SnAsSe3, point defect Ga_Sn in a sheet, 1 in 6; DFT (PBEsol); cell length a: 6.803 angstrom; out-of-plane distance between the outermost atoms: 3.594 angstrom; mean distance between the dopant and its 6 nearest neighbours: 2.736 angstrom; areal strain based on area per atom: -1.631 %
indium phosphide (InP) (I-4m2, no. 119), under +2% of biaxial strain in the (001) plane; DFT (PBEsol); cell length a: 4.233 angstrom; cell parameter along the c axis: 5.752 angstrom
Ga2Al2As3P (Pm); DFT (PBEsol); cell length a: 6.522 angstrom; b lattice parameter: 3.960 angstrom; cell parameter along the c axis: 6.857 angstrom
HfSi2 (C2/c), Al substituting for Si (next to 4 Hf and 4 Si), 1 in 20; r2SCAN meta-GGA; cell length a: 3.670 angstrom; b lattice parameter: 14.58 angstrom; cell parameter along the c axis: 3.642 angstrom; mean distance between the dopant and its 8 nearest neighbours: 2.717 angstrom; ΔV_atom/V_atom: 0.405 %